At the r²SCAN level, CaZnSi3O8 (P-1) shows a theoretical VBM–CBM gap of 4.83 eV.
According to PBE with harmonic solubility and trapping, H in Al with 10000 ppm Sc at 150 °C has a log10 of the apparent Sieverts' law constant in mol/(m³ Pa^0.5) of -7.42.
According to GGA-PBE, KCu₂S₂ (I4/mmm) has a density ρ of 3.88 g/cm³, an energy relative to competing phases of -12 meV per atom, a cohesive energy (E_coh) of 3.38 eV atom⁻¹ and a total density of states (TDOS) at E_F of 0.63 per eV per atom.
At the GGA-PBE level, CsRh₃Pb₅ (P6/mmm) shows a total magnetic moment per atom of 0.00 Bohr magnetons per atom.
According to r²SCAN, Li2ZnS2 (Fdd2) has a cell volume per atom of 17.6 A^3/atom.
At the PBE level, Ir₃Ag on Ir(111) shows an ε_d of -2.11 eV, a min. ΔE_ex with the 2nd layer of 0.83 eV, an overpotential for oxygen electroreduction of 1.25 V and a hydrogen evolution overpotential of 0.42 V.
At the PBE level, TiC on 2.1 nm HfO2 and 0.5 nm SiO2, cap plane with 1 Al, oxygen plane with 3 vacant, contact plane with 4 vacant, second plane with 3 N and 1 O shows a gate threshold voltage of 0.556 V, a log10 gate leakage of -5.49 A/cm², a channel sheet density N_s of 2.33 10¹²/cm², an effective work function (EWF) of 4.75 eV and a work of separation per unit area of 9.85 J/m².
At the r²SCAN level, WNiP(0 1 2) surface (Pnma) (spin-restricted) shows a surface energy γ of 1.47 J/m².
At the RPBE level, CaNd₂SnC(1 0 0) surface (P4/mmm) shows a ΔE_ads of undissociated N₂ at the RPBE level of -0.50 eV.
According to GW (G0W0 from r²SCAN), Na₅(N₃)Cl₄ (C2/m) (start: r²SCAN) has a theoretical VBM–CBM gap of 7.36 eV.
At the RPBE level, AcNiSi₂(1 1 0) surface (Cmcm) shows a C adsorption energy (RPBE) of 2.23 eV.
At the r²SCAN level, YNiIr₂B₂ (Cmmm) shows a total magnetic moment per atom of 0.00 Bohr magnetons per atom.